DFT results

With hybrid DFT (HSE06), we obtain for a F–Al defect pair (FC–AlSi) in 4H-carborundum (4H polytype, charge +1, spin 1/2, on the hexagonal site of Si and the quasi-cubic site of C, about Cs symmetry, nucleus: Si with 4 C at 1.84 to 1.90 Å, 3.15 Å from the atom with the most spin) (remark: this charge is never the stable one; the isotropic part lacks core polarization) a ²⁹Si principal hyperfine coupling constant (smallest in magnitude) of -92.6 MHz, a median-magnitude eigenvalue of A(²⁹Si) of -93.0 MHz and a silicon-29 hyperfine interaction along the principal axis of strongest coupling of -97.6 MHz.
With hybrid DFT (HSE06), we obtain for Au on Si's site next to Te on Si's site in diamond cubic Si in Fd-3m (charge +1, spin 1, about C3v symmetry, nucleus: Si with 4 Si at 2.34 to 2.36 Å, 3.86 Å from the atom with the most spin, mean of 6 alike) (remark: the ground state is unsure; the isotropic part lacks core polarization) a ²⁹Si principal hyperfine coupling constant (smallest in magnitude) of -4.17 MHz, a median-magnitude eigenvalue of A(²⁹Si) of -4.49 MHz and a silicon-29 hyperfine interaction along the principal axis of strongest coupling of -10.8 MHz.